Simulation summary

CaCu7O12 (Im-3), neutral vacancy on the Cu sublattice (6-fold site), 40-atom simulation cell by PBEsol+DMFT → maximum long-time d-shell magnetic moment in the paramagnetic phase 0.128 μB, largest instantaneous d-shell moment m_inst 0.991 μB
C54 titanium digermanide (Fddd) by PBEsol+DMFT → maximum long-time d-shell magnetic moment in the paramagnetic phase 0.106 μB, largest instantaneous d-shell moment m_inst 1.639 μB, quasi-particle mass in units of the bare band mass 1.116
nickel monoaluminide (P2_13) by PBEsol+DMFT → maximum long-time d-shell magnetic moment in the paramagnetic phase 0.000 μB, largest instantaneous d-shell moment m_inst 0.949 μB, quasi-particle mass in units of the bare band mass 1.156
mullite-type Bi2Fe4O9, F at the O position (site 3 of 4), 1 in every 18 substituted by PBEsol+DMFT (remark: not the ground state) → maximum long-time d-shell magnetic moment in the paramagnetic phase 4.751 μB, largest instantaneous d-shell moment m_inst 4.774 μB